{"formula": "amorphous InGaZnO4", "case": "O atom (neighbours Ga at 1.83 Å (which has 4 O), Zn at 1.87 Å (4 O), Zn at 2.05 Å (5 O), Zn at 2.24 Å (5 O); 3.67 Å from the defect) at an O vacancy holding one H (charge -1; as H on metal; the missing O was bonded to 2 In and 1 Zn; nearest metals In at 2.0 Å, In at 2.1 Å, Zn at 2.4 Å, Ga at 2.8 Å and Ga at 2.9 Å)", "xc": "r2SCAN", "remark": "not checked against measurements; a learned potential made the glass; metals trap two of the electrons, and in HSE06 such forms are almost never as stable as charge +1; without the cell's charged background, about 0.2 eV higher per unit of positive charge; with the core hole its sign may differ", "initial-state chemical shift of the O 1s binding energy from its mean in the defect-free film [eV]": -0.18, "initial-state contribution to the O 1s binding energy shift, referenced to the same atom with no defect present [eV]": 0.32}